Simulation summary

Calculations on an O atom (bonded to 2 In and 1 Ga; 2.94 Å from the defect) at an O vacancy holding one H (charge +1; as H on metal; the missing O was bonded to 1 In, 1 Ga and 1 Zn; nearest metals In at 2.1 Å, Zn at 2.4 Å, Ga at 3.3 Å, In at 3.5 Å and Zn at 3.7 Å) in InGaZnO<sub>4</sub> in a low-density amorphous state at 5.24 g/cm³ with r2SCAN meta-GGA (remark: such values missed their lab check; a learned potential made the glass; includes a lasting rearrangement of the glass) yield an oxygen-17 quadrupolar coupling C_Q of 5.38 MHz and a η<sub>Q</sub> of 0.72.